amorphous oxide of Ga and Zn in the atomic ratio 1:1, Ga atom (neighbours O at 1.83, 1.86, 1.88 and 1.92 Å; nearest metal Ga at 2.75 Å; 1.89 Å from the defect) at an O vacancy (charge +1; the missing O was bonded to 2 Ga and 1 Zn; nearest metals Ga at 1.7 Å, Ga at 1.9 Å, Zn at 2.6 Å, Zn at 2.8 Å and Ga at 3.3 Å) / r²SCAN (remark: not checked against measurements; a learned potential made the glass; it may ionize in a larger cell; this method's Ga and In couplings were 30 to 70% too small in two measured radicals; the isotropic part lacks core polarization; this form is never the stable one in HSE06) / isotropic component of the ⁶⁹Ga hyperfine coupling tensor: 235 MHz / ⁶⁹Ga hyperfine tensor eigenvalue closest to zero: 226 MHz / principal ⁶⁹Ga hyperfine coupling constant of intermediate magnitude: 227 MHz / gallium-69 principal hyperfine parameter A of largest magnitude: 252 MHz
amorphous Ga-Zn oxide (Ga:Zn = 2:1), Ga atom (neighbours O at 1.85, 1.88, 1.91 and 1.97 Å; nearest metal Ga at 3.08 Å; 3.93 Å from the defect) at an O vacancy (charge +1; the missing O was bonded to 3 Ga; nearest metals Ga at 1.6 Å, Ga at 1.8 Å, Ga at 1.9 Å, Ga at 3.3 Å and Zn at 3.5 Å) / LAK on r2SCAN geometries (remark: not checked against measurements; a learned potential made the glass; it may ionize in a larger cell; the isotropic part lacks core polarization; this form is never the stable one in HSE06) / isotropic component of the ⁶⁹Ga hyperfine coupling tensor: 219 MHz / ⁶⁹Ga hyperfine tensor eigenvalue closest to zero: 214 MHz / principal ⁶⁹Ga hyperfine coupling constant of intermediate magnitude: 215 MHz / gallium-69 principal hyperfine parameter A of largest magnitude: 227 MHz
amorphous oxide of In and Ga in the atomic ratio 1:5, Ga atom (neighbours O at 1.89, 1.92, 2.02 and 2.04 Å; nearest metal Ga at 3.08 Å; 1.86 Å from the defect) with the most spin in its sphere at an O vacancy (charge +1; the missing O was bonded to 1 In and 2 Ga; nearest metals Ga at 1.9 Å, In at 2.2 Å, Ga at 2.4 Å, Ga at 3.4 Å and Ga at 3.7 Å) / HSE06 on r2SCAN geometries (remark: not checked against measurements; a learned potential made the glass; this method's Ga and In couplings were 30 to 70% too small in two measured radicals; the isotropic part lacks core polarization; this form is never the stable one in HSE06) / isotropic component of the ⁶⁹Ga hyperfine coupling tensor: 2026 MHz / ⁶⁹Ga hyperfine tensor eigenvalue closest to zero: 1968 MHz / principal ⁶⁹Ga hyperfine coupling constant of intermediate magnitude: 1971 MHz / gallium-69 principal hyperfine parameter A of largest magnitude: 2140 MHz
non-crystalline Ga2O3, Ga atom (neighbours O at 1.83, 1.84 and 1.91 Å; H at 1.58 Å; nearest metal Ga at 3.04 Å; 1.58 Å from the defect) at an O vacancy holding one H (charge 0; as H on metal; the missing O was bonded to 3 Ga; nearest metals Ga at 2.2 Å, Ga at 2.4 Å, Ga at 2.6 Å, Ga at 3.1 Å and Ga at 3.3 Å) / LAK on r2SCAN geometries (remark: not checked against measurements; a learned potential made the glass; the isotropic part lacks core polarization; this form is never the stable one in HSE06) / isotropic component of the ⁶⁹Ga hyperfine coupling tensor: 13.7 MHz / ⁶⁹Ga hyperfine tensor eigenvalue closest to zero: 8.3 MHz / principal ⁶⁹Ga hyperfine coupling constant of intermediate magnitude: 8.4 MHz / gallium-69 principal hyperfine parameter A of largest magnitude: 24.5 MHz
amorphous phase of In-Ga-Zn-O with 2:1:1 cation stoichiometry, Ga atom (neighbours O at 1.81, 1.81 and 1.85 Å; nearest metal Zn at 2.62 Å; 2.45 Å from the defect) with the most spin in its sphere at an O vacancy holding one H (charge 0; as H on metal; the missing O was bonded to 3 In and 1 Ga; nearest metals In at 1.8 Å, In at 2.4 Å, Ga at 2.5 Å, In at 3.5 Å and In at 3.6 Å) / r²SCAN (remark: not checked against measurements; a learned potential made the glass; this method's Ga and In couplings were 30 to 70% too small in two measured radicals; the isotropic part lacks core polarization; this form is never the stable one in HSE06) / isotropic component of the ⁶⁹Ga hyperfine coupling tensor: 971 MHz / ⁶⁹Ga hyperfine tensor eigenvalue closest to zero: 906 MHz / principal ⁶⁹Ga hyperfine coupling constant of intermediate magnitude: 909 MHz / gallium-69 principal hyperfine parameter A of largest magnitude: 1099 MHz
amorphous In-Ga-Zn oxide (In:Ga:Zn = 1:3:6), Ga atom (neighbours O at 1.82, 1.83, 1.87 and 1.87 Å; nearest metal Ga at 2.95 Å; 2.91 Å from the defect) at interstitial H (charge 0; as H on metal; nearest metals Zn at 1.8 Å, Zn at 1.8 Å, Ga at 2.9 Å, Ga at 2.9 Å and Zn at 3.2 Å) / HSE06 on r2SCAN geometries (remark: a learned potential made the glass; the structure isn't a minimum in HSE06; this method's Ga and In couplings were 30 to 70% too small in two measured radicals; the isotropic part lacks core polarization; this form is never the stable one in HSE06) / isotropic component of the ⁶⁹Ga hyperfine coupling tensor: -17.2 MHz / ⁶⁹Ga hyperfine tensor eigenvalue closest to zero: -16.9 MHz / principal ⁶⁹Ga hyperfine coupling constant of intermediate magnitude: -17.1 MHz / gallium-69 principal hyperfine parameter A of largest magnitude: -17.6 MHz
amorphous In-Ga-Zn oxide (In:Ga:Zn = 1:1:4), metal with the most spin at an O vacancy (charge +1) / LAK on r2SCAN geometries (remark: not checked against measurements; a learned potential made the glass; the isotropic part lacks core polarization; such forms are almost never the stable ones; some sites may ionize in a larger cell) / isotropic ⁶⁹Ga hyperfine coupling (mean over 9 sites where that is Ga): 1713 MHz / isotropic ⁶⁹Ga hyperfine coupling (lowest of 9 sites where that is Ga): 970 MHz / isotropic ⁶⁹Ga hyperfine coupling (highest of 9 sites where that is Ga): 2506 MHz / scatter (1σ) of the isotropic ⁶⁹Ga hyperfine coupling (over 9 sites where that is Ga): 470 MHz
amorphous oxide of In and Ga in the atomic ratio 1:1, Ga atom (neighbours O at 1.82, 1.84, 1.86 and 1.89 Å; nearest metal Ga at 2.82 Å; 2.3 Å from the defect) at interstitial H (charge 0; as H on metal; nearest metals In at 1.9 Å, Ga at 2.3 Å, In at 2.5 Å, Ga at 2.9 Å and In at 3.1 Å) / r²SCAN (remark: a learned potential made the glass; the structure isn't a minimum in HSE06; this method's Ga and In couplings were 30 to 70% too small in two measured radicals; the isotropic part lacks core polarization; this form is never the stable one in HSE06) / isotropic component of the ⁶⁹Ga hyperfine coupling tensor: -57.6 MHz / ⁶⁹Ga hyperfine tensor eigenvalue closest to zero: -56.0 MHz / principal ⁶⁹Ga hyperfine coupling constant of intermediate magnitude: -57.1 MHz / gallium-69 principal hyperfine parameter A of largest magnitude: -59.7 MHz
amorphous oxide of Ga and Zn in the atomic ratio 5:1, Ga atom (neighbours O at 1.88, 1.89, 1.90 and 2.10 Å; nearest metal Ga at 2.74 Å; 1.93 Å from the defect) with the most spin in its sphere at an O vacancy (charge +1; the missing O was bonded to 3 Ga and 1 Zn; nearest metals Ga at 1.6 Å, Ga at 1.9 Å, Zn at 2.6 Å, Ga at 2.8 Å and Ga at 3.6 Å) / HSE06 on r2SCAN geometries (remark: not checked against measurements; a learned potential made the glass; this method's Ga and In couplings were 30 to 70% too small in two measured radicals; the isotropic part lacks core polarization; this form is never the stable one in HSE06) / isotropic component of the ⁶⁹Ga hyperfine coupling tensor: 1034 MHz / ⁶⁹Ga hyperfine tensor eigenvalue closest to zero: 978 MHz / principal ⁶⁹Ga hyperfine coupling constant of intermediate magnitude: 979 MHz / gallium-69 principal hyperfine parameter A of largest magnitude: 1145 MHz
amorphous oxide of Ga and Zn in the atomic ratio 1:2, Ga atom (neighbours O at 1.79, 1.81, 1.85 and 1.91 Å; nearest metal Zn at 2.78 Å; 3.56 Å from the defect) at an O vacancy (charge +1; the missing O was bonded to 2 Ga and 2 Zn; nearest metals Ga at 1.7 Å, Zn at 2.4 Å, Zn at 2.7 Å, Ga at 2.9 Å and Zn at 3.3 Å) / r²SCAN (remark: not checked against measurements; a learned potential made the glass; it may ionize in a larger cell; this method's Ga and In couplings were 30 to 70% too small in two measured radicals; the isotropic part lacks core polarization; this form is never the stable one in HSE06) / isotropic component of the ⁶⁹Ga hyperfine coupling tensor: 31.1 MHz / ⁶⁹Ga hyperfine tensor eigenvalue closest to zero: 29.1 MHz / principal ⁶⁹Ga hyperfine coupling constant of intermediate magnitude: 29.9 MHz / gallium-69 principal hyperfine parameter A of largest magnitude: 34.2 MHz
amorphous phase of In-Ga-Zn-O with 1:1:2 cation stoichiometry, Ga atom (neighbours O at 1.80, 1.81, 1.84 and 1.93 Å; nearest metal Zn at 3.07 Å; 4.36 Å from the defect) at an O vacancy (charge +1; the missing O was bonded to 2 Ga and 1 Zn; nearest metals Ga at 1.7 Å, Ga at 2.2 Å, Ga at 3.1 Å, Zn at 3.3 Å and Zn at 3.4 Å) / HSE06 on r2SCAN geometries (remark: not checked against measurements; a learned potential made the glass; this method's Ga and In couplings were 30 to 70% too small in two measured radicals; the isotropic part lacks core polarization; this form is never the stable one in HSE06) / isotropic component of the ⁶⁹Ga hyperfine coupling tensor: 89.0 MHz / ⁶⁹Ga hyperfine tensor eigenvalue closest to zero: 85.0 MHz / principal ⁶⁹Ga hyperfine coupling constant of intermediate magnitude: 85.0 MHz / gallium-69 principal hyperfine parameter A of largest magnitude: 97.0 MHz
amorphous phase of In-Ga-Zn-O with 2:3:1 cation stoichiometry, Ga atom (neighbours O at 1.86, 1.91, 1.93 and 2.16 Å; nearest metal Ga at 2.96 Å; 1.78 Å from the defect) with the most spin in its sphere at an O vacancy (charge +1; the missing O was bonded to 1 In, 2 Ga and 1 Zn; nearest metals Ga at 1.8 Å, Ga at 2.3 Å, In at 2.3 Å, Zn at 2.8 Å and Ga at 3.4 Å) / HSE06 on r2SCAN geometries (remark: not checked against measurements; a learned potential made the glass; this method's Ga and In couplings were 30 to 70% too small in two measured radicals; the isotropic part lacks core polarization; this form is never the stable one in HSE06) / isotropic component of the ⁶⁹Ga hyperfine coupling tensor: 1603 MHz / ⁶⁹Ga hyperfine tensor eigenvalue closest to zero: 1541 MHz / principal ⁶⁹Ga hyperfine coupling constant of intermediate magnitude: 1542 MHz / gallium-69 principal hyperfine parameter A of largest magnitude: 1726 MHz